Computed values

crystal	case	method	remark	result
the reaction Mo(PhMe)2* → Mo(cyclo[C(CH2)CHCHCHCHCH])(PhMe)* + H* on Mo(110) precovered with 9.1 O per nm²	1.75 nm² cell	harmonic transition-state theory on rev-vdW-DF2	this method missed its lab check on clean surfaces' barriers; the barrier may be too high, as the path starts above the reactants' lowest state; the layer rearranges into a higher form than its reference, and a lower one may exist; any barrier to entering the layer is left out	log10 of the reaction probability per collision from the gas (300 °C, if the layer doesn't block it) -0.2
clean W-terminated WC(0001) surface with an adsorbed Mn_2 cluster	lowest-lying isomer found, unreacted with the support	RPBE	the same calculation in r2SCAN+rVV10 missed its lab check	binding energy per atom against isolated adatoms (positive if bound) 0.09 eV; energy to detach one atom as an isolated adatom 0.18 eV; binding energy per atom against free atoms (positive if bound) 2.65 eV
low quartz (silica)	As substituting for Si paired with Ga substituting for Si, charge -1, spin 1/2, about C1 symmetry, nucleus: O with 1 Si at 1.62 Å and 1 As at 1.84 Å, 1.84 Å from the atom with the most spin	DFT-HSE06	this charge is never the stable one	principal ¹⁷O hyperfine value (smallest in size) -78.8 MHz; principal ¹⁷O hyperfine value (middle in size) -79.1 MHz; principal ¹⁷O hyperfine value (largest in size) -200 MHz; core-polarization part of the isotropic ¹⁷O hyperfine coupling 32.5 MHz
W substituting for one Ni atom at a depth of 1.4 Å in Al-terminated NiAl(100)	-	RPBE on rescaled rev-vdW-DF2 geometries	the same calculation in rev-vdW-DF2 missed its lab check on pure metals; the clean slab may be magnetic	substitution energy (W taken from solid W, Ni returned to ferromagnetic solid Ni) 1.71 eV